Computed values

LAK ΔSCF on r²SCAN geometries gives an O atom (neighbours Ga at 1.82 Å (which has 4 O), In at 2.19 Å (5 O), In at 2.22 Å (5 O)) in low-density a-InGaZnO4 model with ρ = 4.75 g·cm⁻³ (defect-free, quenched sample 4) (remark: not checked against measurements; a learned potential made the glass) a core-level O 1s binding-energy shift (relative to its element's mean in the defect-free film) of -0.55 eV.
rev-vdW-DF2 gives B27-TiB (remark: not checked against measurements) a formation energy of -0.86 eV per atom. In experiments on TiB (Pnma), the formation enthalpy is -38.3 kcal/mol, or -0.83 eV/atom (298 K, high-temperature equilibrium).